solid Rh(C7H9O2)3 (C7H9O2 has SMILES CC(=O)C1=C([O-])CCC1), hypothetical P21/c molecular crystal with 4 formula units in the primitive cell, packing taken from the Al analog by rev-vdW-DF2 → mean Rh-O bond length 2.012 Å, shortest intermolecular C-H contact 2.49 Å, shortest intermolecular O-H contact 2.24 Å, shortest intermolecular H-H contact 2.11 Å